Simulation summary

[DFT-r2SCAN] La,Ce-codoped t-Hf₀.₅Zr₀.₅O₂ (P42/nmc) with 6.25% La and 3.12% Ce on the cation sublattice and 1.56% of O sites vacant for charge compensation, zero stress, one Zr₁₅Hf₁₄La₂CeO₆₃ special quasirandom structure (SQS) (remark: not checked against measurements): theoretical E_g (counting any defect levels) = 2.30 eV
[HSE06 on r²SCAN+rVV10 geometries] antipolar orthorhombic Pbca ZrO₂ with cation fractions of 3.12% lanthanum and 3.12% tantalum, zero stress, one Zr₃₀LaTaO₆₄ special quasirandom structure (SQS) (remark: not checked against measurements): theoretical E_g (counting any defect levels) = 5.18 eV
[DD-PBE0 on r²SCAN+rVV10 geometries] 8-formula-unit anatase TiO₂ cell containing 2 Al_Ti and 1 oxygen vacancy (V_O), lowest arrangement found, (101) film at +2% biaxial strain, space group P-1 (remark: not checked against measurements; for one orientation of the dopants): theoretical E_g = 4.44 eV
[HSE06 on r²SCAN+rVV10 geometries] Sr-doped rock-salt MgO (1 Sr replacing Mg in 16 formula units), stress-free, space group Im-3m (remark: not checked against measurements): theoretical E_g = 6.17 eV
[DFT (LDA)] P21/c monoclinic phase of ZrO₂ with Ga dopants at 6.25% of cation sites and charge-neutralizing O vacancies at 1.56% of sites, Zr₃₀Ga₂O₆₃ SQS supercell, one configuration, matched to the polar phase's (111) plane at +2% biaxial strain, own lowest-energy orientation (remark: not checked against measurements): theoretical E_g (counting any defect levels) = 3.60 eV
[DFT-r2SCAN] rock salt Al0.67Sc0.33N with Ca on 2.08% of the cation sites and O on 2.08% of the anion sites, stress-free, one quasi-random Al31Sc16CaN47O cell (remark: the same calculation in HSE06 missed its lab check): theoretical E_g (counting any defect levels) = 1.81 eV
[HSE06 on r²SCAN+rVV10 geometries] wurtzite-structure GaN with 12.5% of its cation sites occupied by Sc, zero stress, single Ga₄₂Sc₆N₄₈ SQS, homogeneous polarization switching via the nonpolar h-BN-like phase: theoretical E_g (at the transition state) = 2.76 eV
[HSE06 on r²SCAN+rVV10 geometries] rutile TiO₂ with 1 Ti replaced by Al and 1 interstitial hydrogen in a supercell of 8 formula units, most stable configuration found, (110)-oriented film, +2% in-plane biaxial strain, P1 symmetry (remark: not checked against measurements): theoretical E_g = 3.73 eV
[HSE06 on r²SCAN+rVV10 geometries] non-polar orthorhombic (Pbcn) HfO2 with Al on 12.5% of the cation sites and compensating vacancies on 3.12% of the O sites, with the dopants filling adjacent cation planes in turn, normal to the polar phase's a axis, variable-cell relaxation to zero stress, Hf₂₈Al₄O₆₂ supercell (remark: not checked against measurements): theoretical E_g (counting any defect levels) = 5.86 eV
[DFT-r2SCAN] Pbca ZrO₂ doped with 6.25% Si on the cation sublattice plus 3.12% uncompensated vacancies on the O sublattice, zero stress, one Zr₃₀Si₂O₆₂ special quasirandom structure (SQS) (remark: not checked against measurements): theoretical E_g (counting any defect levels) = 1.30 eV
[HSE06 on r²SCAN+rVV10 geometries] P21/c monoclinic phase of Hf₀.₅Zr₀.₅O₂ with Mg dopants at 3.12% of cation sites and charge-neutralizing O vacancies at 1.56% of sites, Zr₁₆Hf₁₅MgO₆₃ SQS supercell, one configuration, matched to the polar phase's (111) plane at +2% biaxial strain, own lowest-energy orientation (remark: not checked against measurements): theoretical E_g (counting any defect levels) = 5.31 eV
[DD-PBE0 on r²SCAN+rVV10 geometries] 4-formula-unit SrTiO₃ perovskite supercell with 1 Ba substituted for Sr, (110) film at -2% biaxial strain, space group Pmm2 (remark: not checked against measurements; for one orientation of the dopants; its symmetry isn't settled): theoretical E_g = 3.36 eV